DFT results

At the HSE06+D3 level, MoTeBr (P-1, no. 2) shows a magnetization M of 0.00 μB/atom.

According to DFT (r2SCAN), Ti2CO (P6_3/mmc, no. 194) has a theoretical density of 5.11 g/cm3, a decomposition energy (negative if stable) of 17 meV per atom, a cohesive energy per atom of 6.90 eV per atom and a Fermi-level density of states of 0.33 per eV per atom.

At the r2SCAN+rVV10 level, InGaS2 (Cm, no. 8) shows a formation energy per atom of -0.69 eV per atom.

At the DFT (r2SCAN) level, LiBaIn3 (I-4m2, no. 119) shows a theoretical density of 5.61 g/cm3, a decomposition energy (negative if stable) of 27 meV per atom, a cohesive energy per atom of 2.68 eV per atom and a Fermi-level density of states of 0.41 per eV per atom.

At the r2SCAN+rVV10 level, KBCN (Cc, no. 9) shows a formation energy per atom of -0.13 eV per atom.

At the r2SCAN, from the optical spectrum level, SrAl7P (I4mm, no. 107) shows a free-carrier plasma energy of 5.28 eV.

According to DFT (r2SCAN), KTi3Bi3Te (Fmm2, no. 42) has a magnetization M of 0.00 μB/atom.

According to r2SCAN+rVV10, K3Pd2AuH7 (Pmmm) has a magnetization M of 0.00 μB/atom.

At the HSE06+D3 level, LuYCBr2 (P3m1) shows a calculated E_g (direct) of 1.70 eV, a theoretical density of 6.54 g/cm3 and a decomposition energy (negative if stable) of 4 meV per atom.

At the r2SCAN+rVV10, for the best-conducting or the mean polarisation level, ThSnAs (P4/nmm, no. 129) (remark: above a zero of ε1 at 1.59 eV that is too damped to count) shows an energy of the first plasmon for the polarisation of highest conductivity or averaged over polarisations of 16.05 eV.

At the PBE, from the optical spectrum level, antiperovskite Sr3PbN (wavelength: 633, thickness: 10) shows a free-carrier plasma energy of 2.36 eV.

At the DD-r2SCANH with spin-orbit coupling level, GaBO2Te (C2) shows a calculated energy gap of 2.72 eV.

At the rev-vdW-DF2 level, LiBeN (Pbcm) shows a formation energy per atom of -0.96 eV per atom.

According to DFT (r2SCAN), SrZr(BO3)2 (R-3, no. 148) has a formation energy per atom of -3.17 eV per atom.

According to hybrid DFT (HSE06), AgGaSiSe4 (I-4, no. 82) has a calculated E_g (direct) of 2.82 eV.

According to r2SCAN+rVV10, Tl2Mg3Cl6 (P-3m1, no. 164) has an optical transmission window width above the lowest-energy plasmon of 4.73 eV, a photon-energy span of the hyperbolic band of 1.88 eV, a chroma in the L*a*b* color space of 16, a CIE L* of 67, an a* value of 10 and a CIELAB b* of 13.

According to DFT (r2SCAN), Nb3As2Se5 (P4_2/mnm, no. 136) has a magnetization M of 0.00 μB/atom.

According to hybrid DFT (HSE06), Zn(ClO4)2 (P2_1/c, no. 14) has a calculated E_g (direct) of 6.55 eV.

At the DFT (PBEsol) level, LaYS2 (R-3m, no. 166) shows an electrical resistivity due to phonon scattering at 300 K along the least resistive direction of 14.56 μΩ-cm, a resistivity anisotropy ρ_max/ρ_min of 1.07 and a 300 K nanowire resistivity for a square cross section 8 nm on a side of 28.6 μΩ-cm.

According to r2SCAN+rVV10, PbInCl3 (R3c, no. 161) (remark: without LO-TO splitting) has a top zone-centre optical mode of 237 1/cm.

At the hybrid DFT (HSE06) level, SrBiO2Cl (Cmcm) shows a static dielectric constant ε_0 of 15.7.

At the DFT (r2SCAN) level, ScRh3H2 (R-3m, no. 166) shows a calculated energy gap of 0.00 eV.

According to a calculation of effective masses (r2SCAN on HSE06+D3's structure, without spin-orbit coupling), SnGeI4 (P2/c, no. 13) has a magnitude of the exchange splitting of the valence band edge of 0.00 eV.

According to DFT (PBEsol), KAg2Sn2 (I4/mmm) has a magnetization M of 0.00 μB/atom.